Computed values

[r²SCAN ΔSCF on r²SCAN+rVV10 geometries] H–Si(111) (one Si–H bond per top-layer atom), surface Si atom (bonded to H and 2 Si, and to O of the adsorbate; 0.2 Å above the adsorbate-free surface's top heavy atom) beside reacted N2O (split into N2 (with no bond to the surface) and O (on Si)), adsorbed at an areal density of 0.87/nm² (remark: other products may be lower): BE(Si 2p3/2) relative to E_vac of the surface prior to adsorption (single-line experimental calibration) = 104.85 eV, ΔBE(Si 2p3/2) vs. the substrate peak = 0.86 eV, ΔBE_initial(Si 2p3/2) vs. substrate peak = 0.23 eV, relaxation contribution to the Si 2p3/2 chemical shift with respect to the substrate peak = 0.63 eV
[PBEsol ΔSCF on r²SCAN+rVV10 geometries] low-cristobalite SiO2 (101) facet terminated by single silanols at 4.9/nm², Si atom (in C3H9Si; bonded to 3 C, and to O of the surface) of the adsorbed product of the step O-H* + SiMe3Cl → O-SiMe3* + HCl, adsorbed at an areal density of 0.61/nm² (remark: its lab check passed, but had no case like this; the product may have lower forms): BE(Si 2p3/2) relative to E_vac of the surface prior to adsorption (single-line experimental calibration) = 106.36 eV, ΔBE(Si 2p3/2) vs. the substrate peak = -2.04 eV
[RPBE ΔSCF on r²SCAN+rVV10 geometries] clean NiSi(010) slab (Miller indices referred to the Pnma cell with b shortest), surface Si atom (bonded to 4 Ni and Si, and to C of the adsorbate; 0.1 Å above the adsorbate-free surface's top heavy atom; one of 2 alike) beside intact adsorbed hexafluorobutadiene, adsorbed at an areal density of 0.89/nm² (remark: its lab check passed, but had no case like this; the thin slab distorts; the surface is metastable, as it has a lower form; at best metastable, as a reacted form is lower): EB(Si 2p3/2) (EF = 0, calibrated to one experimental line) = 99.37 eV, ΔBE(Si 2p3/2) vs. the substrate peak = -0.31 eV
[RPBE ΔSCF on r²SCAN+rVV10 geometries] CoSi2(111) (bare, Si-Co-Si termination), surface Si atom (bonded to 3 Co and 2 Si, and to Cl of the adsorbate; level with the adsorbate-free surface's top heavy atom; one of 2 alike) beside reacted SiCl4 (split into Cl2Si (on Co) and 2 × Cl (on Co and Si)), adsorbed at an areal density of 0.91/nm² (remark: its lab check passed, but had no case like this; other products may be lower): EB(Si 2p3/2) (EF = 0, calibrated to one experimental line) = 99.75 eV, ΔBE(Si 2p3/2) vs. the substrate peak = 0.25 eV